DFT results

| crystal | space group | case | method | remark | result |
|---|---|---|---|---|---|
| 3C-SiC | F-43m | Zn on Si's site, net spin 2 μB at charge 0 and 1 μB at charge -1 | r²SCAN | from an extrapolated curve; such values missed their lab check | E(q = 0, Req of q = -1) − E(q = 0, Req of q = 0) 0.20 eV; mean number of phonons emitted (Huang–Rhys factor) on relaxing in charge state 0 from the charge -1 geometry 3.7 |
| β-trisilicon tetranitride | - | O_N-O_i associate, N site surrounded by 3 Si atoms averaging 1.73 Å away, m_tot(q = 0) = 1 μB, m_tot(q = -1) = 0 μB | HSE06 | from an extrapolated curve; such values missed their lab check | E(q = 0, Req of q = -1) − E(q = 0, Req of q = 0) 1.46 eV; mean number of phonons emitted (Huang–Rhys factor) on relaxing in charge state 0 from the charge -1 geometry 33 |
| rutile GeO2 | P42/mnm | Os on Ge's site, net spin 3 μB at charge +1 and 2 μB at charge 0 | HSE06 | the spin is unsure; such values missed their lab check | E(q = +1, Req of q = 0) − E(q = +1, Req of q = +1) 0.71 eV; mean number of phonons emitted (Huang–Rhys factor) on relaxing in charge state +1 from the charge 0 geometry 10; effective mode energy in charge state +1, one-dimensional +1/0 configuration coordinate 59 meV; E(q = 0, Req of q = +1) − E(q = 0, Req of q = 0) 0.72 eV; mean number of phonons emitted (Huang–Rhys factor) on relaxing in charge state 0 from the charge +1 geometry 10; effective mode energy in charge state 0, one-dimensional +1/0 configuration coordinate 60 meV |
| wurtzite aluminium nitride | P6_3mc | Ti_Al-H_i associate, spin-polarized, total moment 0 μB at charge state 0 and 1 μB at charge state -1 | r²SCAN | such values missed their lab check | E(q = 0, Req of q = -1) − E(q = 0, Req of q = 0) 0.72 eV; mean number of phonons emitted (Huang–Rhys factor) on relaxing in charge state 0 from the charge -1 geometry 8.4; effective mode energy in charge state 0, one-dimensional 0/-1 configuration coordinate 78 meV; E(q = -1, Req of q = 0) − E(q = -1, Req of q = -1) 0.71 eV; mean number of phonons emitted (Huang–Rhys factor) on relaxing in charge state -1 from the charge 0 geometry 8.6; effective mode energy in charge state -1, one-dimensional 0/-1 configuration coordinate 75 meV |
| alpha-aluminum(III) oxide | R-3c | Ge_Al-Vac_O associate, spin-polarized, total moment 1 μB at charge state 0 and 0 μB at charge state -1 | DD-r²SCAN | such values missed their lab check | E(q = 0, Req of q = -1) − E(q = 0, Req of q = 0) 1.35 eV; mean number of phonons emitted (Huang–Rhys factor) on relaxing in charge state 0 from the charge -1 geometry 24; effective mode energy in charge state 0, one-dimensional 0/-1 configuration coordinate 48 meV; E(q = -1, Req of q = 0) − E(q = -1, Req of q = -1) 1.40 eV; mean number of phonons emitted (Huang–Rhys factor) on relaxing in charge state -1 from the charge 0 geometry 24; effective mode energy in charge state -1, one-dimensional 0/-1 configuration coordinate 50 meV |
| hexagonal lanthanum sesquioxide | - | C_La center, spin-polarized, total moment 0 μB at charge state +1 and 1 μB at charge state 0 | DD-r²SCAN | one charge is never the lowest (negative U); from an extrapolated curve; such values missed their lab check | E(q = 0, Req of q = +1) − E(q = 0, Req of q = 0) 1.14 eV; mean number of phonons emitted (Huang–Rhys factor) on relaxing in charge state 0 from the charge +1 geometry 38 |
| β-Ga2O3 | C2/m | S on O's site next to a vacancy of O, on the O site with 3 Ga neighbours at a mean 1.91 Å and the O site with 4 Ga neighbours at a mean 2.01 Å, net spin 0 μB at charge +2 and 1 μB at charge +1, in a metastable form at charge +1 | HSE06 | one charge is never the lowest (negative U); from an extrapolated curve; such values missed their lab check | E(q = +1, Req of q = +2) − E(q = +1, Req of q = +1) 0.82 eV; mean number of phonons emitted (Huang–Rhys factor) on relaxing in charge state +1 from the charge +2 geometry 29 |
| periclase (magnesium monoxide) | - | Hg_Mg center, spin-polarized, total moment 0 μB at charge state 0 and 1 μB at charge state -1 | DD-r²SCAN | such values missed their lab check | E(q = 0, Req of q = -1) − E(q = 0, Req of q = 0) 1.38 eV; mean number of phonons emitted (Huang–Rhys factor) on relaxing in charge state 0 from the charge -1 geometry 18; effective mode energy in charge state 0, one-dimensional 0/-1 configuration coordinate 72 meV; E(q = -1, Req of q = 0) − E(q = -1, Req of q = -1) 1.31 eV; mean number of phonons emitted (Huang–Rhys factor) on relaxing in charge state -1 from the charge 0 geometry 17; effective mode energy in charge state -1, one-dimensional 0/-1 configuration coordinate 70 meV |
| zinc-blende SiGe | F-43m | P_Si-Vac_Si associate, atomically ordered alloy, net magnetization 1 μB/cell (q = -2), 0 μB/cell (q = -3) | r²SCAN | the same atoms are lower as another defect; one charge would lose its carrier to a band; such values missed their lab check | E(q = -2, Req of q = -3) − E(q = -2, Req of q = -2) 0.08 eV; mean number of phonons emitted (Huang–Rhys factor) on relaxing in charge state -2 from the charge -3 geometry 6.7; effective mode energy in charge state -2, one-dimensional -2/-3 configuration coordinate 12 meV; E(q = -3, Req of q = -2) − E(q = -3, Req of q = -3) 0.10 eV; mean number of phonons emitted (Huang–Rhys factor) on relaxing in charge state -3 from the charge -2 geometry 7.9; effective mode energy in charge state -3, one-dimensional -2/-3 configuration coordinate 13 meV |
| alpha-quartz silicon(IV) oxide | P3_221 | Ge_Si-Na_i associate, total magnetization (μB): 0 for q = +1, 1 for q = 0, metastable minimum for q = +1 | DD-r²SCAN | one charge is never the lowest (negative U); from an extrapolated curve; such values missed their lab check | E(q = 0, Req of q = +1) − E(q = 0, Req of q = 0) 2.96 eV |
| monoclinic ZrO2 | P21/c | Ni on Zr's site, net spin 1 μB at charge -1 and 2 μB at charge -2 | DD-r²SCAN | such values missed their lab check | E(q = -1, Req of q = -2) − E(q = -1, Req of q = -1) 1.00 eV; mean number of phonons emitted (Huang–Rhys factor) on relaxing in charge state -1 from the charge -2 geometry 20; effective mode energy in charge state -1, one-dimensional -1/-2 configuration coordinate 42 meV; E(q = -2, Req of q = -1) − E(q = -2, Req of q = -2) 1.24 eV; mean number of phonons emitted (Huang–Rhys factor) on relaxing in charge state -2 from the charge -1 geometry 27; effective mode energy in charge state -2, one-dimensional -1/-2 configuration coordinate 41 meV |
| c-diindium trioxide | - | N_O-H_i associate, total magnetization (μB): 0 for q = +2, 1 for q = +1, metastable minimum for q = +2 | HISS | one charge is never the lowest (negative U); a lower electronic state was found; such values missed their lab check | E(q = +2, Req of q = +1) − E(q = +2, Req of q = +2) 2.41 eV |
| anatase TiO2 | I41/amd | Zn on Ti's site, net spin 2 μB at charge +2 and 1 μB at charge +1 | r²SCAN | the same atoms are lower as another defect; one charge would lose its carrier to a band; from an extrapolated curve; such values missed their lab check | E(q = +2, Req of q = +1) − E(q = +2, Req of q = +2) 0.48 eV; mean number of phonons emitted (Huang–Rhys factor) on relaxing in charge state +2 from the charge +1 geometry 10 |
| zinc-blende AlAs | F-43m | Al on As's site, net spin 2 μB at charge +2 and 3 μB at charge +1 | r²SCAN | one charge is never the lowest (negative U); one charge would lose its carrier to a band; from an extrapolated curve; such values missed their lab check | E(q = +2, Req of q = +1) − E(q = +2, Req of q = +2) 0.21 eV; mean number of phonons emitted (Huang–Rhys factor) on relaxing in charge state +2 from the charge +1 geometry 13 |
| diamond-cubic germanium | Fd-3m | W_Ge center, spin-polarized, total moment 2 μB at charge state 0 and 1 μB at charge state -1 | HISS | the spin is unsure; such values missed their lab check | E(q = 0, Req of q = -1) − E(q = 0, Req of q = 0) 0.06 eV; mean number of phonons emitted (Huang–Rhys factor) on relaxing in charge state 0 from the charge -1 geometry 2.8; effective mode energy in charge state 0, one-dimensional 0/-1 configuration coordinate 21 meV; E(q = -1, Req of q = 0) − E(q = -1, Req of q = -1) 0.06 eV; mean number of phonons emitted (Huang–Rhys factor) on relaxing in charge state -1 from the charge 0 geometry 2.8; effective mode energy in charge state -1, one-dimensional 0/-1 configuration coordinate 21 meV |
| m-hafnium(IV) oxide | - | Mg_Hf-H_i associate, spin-polarized, total moment 0 μB at charge state +1 and 1 μB at charge state 0 | r²SCAN | one charge is never the lowest (negative U); such values missed their lab check | E(q = 0, Req of q = +1) − E(q = 0, Req of q = 0) 3.96 eV |